Simulation summary

At the DFT-HSE06 level, iron orthovanadate-I shows a ΔEf of -2.14 eV/atom. In the lab, it shows a formation enthalpy of -277.72 kcal/mol (298 K).
According to DFT-r2SCAN, PtI3Cl (Cc) has a ΔEf of -0.28 eV/atom.
According to DFT-r2SCAN, hexagonal KVBr3 (potassium vanadium bromide) (#194) has a ΔEf of -1.57 eV/atom.
At the DFT-r2SCAN level, MnCo5Be2 (R-3m) shows a ΔEf of -0.09 eV/atom.
At the DFT-r2SCAN level, monoclinic NaRh2O4H (#11) shows a ΔEf of -1.16 eV/atom.
At the DFT-PBE level, hexagonal LaPd2Al3 intermetallic (#191) shows a ΔEf of -0.84 eV/atom.
According to DFT-PBEsol, double perovskite TaScBa2O6 (#225) has a ΔEf of -3.30 eV/atom.
According to DFT-PBE, tetragonal LiNiVF6 (lithium nickel vanadium fluoride) (#102) has a ΔEf of -2.51 eV/atom.